Relaxed structures from a DFT study of the aqueous cleavage of the Mo-O bond of MoO2(OH)-OMoO2OH (a cluster model of MoO3) by water; 1 further explicit water, hydrolysis

They can include metastable forms and fragments. Learned potentials proposed many of the starting structures.

The reactants' complex (6 H, 2 Mo and 9 O atoms, singlet), relaxed in B3LYP-D4 in a continuum of water:
17
pbc="F F F"
O -1.137 -0.578 3.689
Mo -0.472 -0.314 2.125
O 0.831 -1.446 1.825
O 0.158 1.298 2.014
O -1.802 -0.541 0.745
Mo -1.797 -0.44 -1.109
O -0.684 -1.599 -1.72
O -3.341 -0.757 -1.742
O -1.262 1.259 -1.626
O 1.712 -1.023 -0.577
O 1.216 1.5 -0.551
H 0.949 1.625 0.392
H -0.319 1.487 -1.382
H 0.945 -1.367 -1.113
H 1.479 -1.263 0.39
H 1.904 2.156 -0.743
H 1.619 0.002 -0.618

The products' complex (6 H, 2 Mo and 9 O atoms, singlet), relaxed in B3LYP-D4 in a continuum of water:
17
pbc="F F F"
O 1.171 -2.114 -0.305
Mo -0.372 -2.192 0.713
O -1.71 -1.594 -0.183
O -0.177 -1.207 2.277
O -0.646 -3.817 1.128
Mo -0.987 2.092 0.33
O -1.583 3.659 0.612
O -0.348 1.447 1.789
O 0.335 2.2 -0.958
O -2.391 1.024 -0.256
O 1.935 0.144 -1.491
H -0.228 -0.215 2.183
H 0.96 1.431 -1.132
H -2.223 0.042 -0.254
H 1.435 -1.271 -0.786
H 2.848 0.329 -1.213
H 1.981 0.044 -2.457

The reactants' complex (6 H, 2 Mo and 9 O atoms, singlet), relaxed in B3LYP-D4 in a continuum of water:
17
pbc="F F F"
O -2.357 0.52 -0.404
Mo -1.084 1.019 -1.434
O -1.233 2.691 -1.725
O -1.165 0.131 -3.084
O 0.518 0.707 -0.606
Mo 1.724 -0.707 0.042
O 1.069 -2.167 0.616
O 3.285 -0.473 0.676
O 1.031 0.312 1.891
O 2.192 -1.114 -1.749
O -1.553 0.058 2.274
H -1.544 -0.766 -3.125
H 1.469 -0.016 2.693
H 1.489 -1.395 -2.362
H -1.925 0.747 2.846
H 0.038 0.24 2.058
H -1.955 0.213 1.394

The reactants' complex (6 H, 2 Mo and 9 O atoms, singlet), relaxed in B3LYP-D4 in a continuum of water:
17
pbc="F F F"
O 1.935 0.395 -1.797
Mo 1.637 -0.074 -0.187
O 1.907 -1.965 -0.276
O 3.024 0.369 0.687
O 0.425 1.398 0.297
Mo -1.297 1.85 -0.196
O -1.566 3.408 0.438
O -1.425 1.961 -1.893
O -2.665 0.798 0.566
O -0.576 -0.727 -0.935
O 0.518 -0.821 1.747
H 0.962 -1.54 2.226
H -2.912 -0.032 0.121
H -0.988 -1.454 -0.439
H 1.351 -2.475 -0.889
H 0.327 -0.133 2.406
H -0.658 -0.956 -1.875
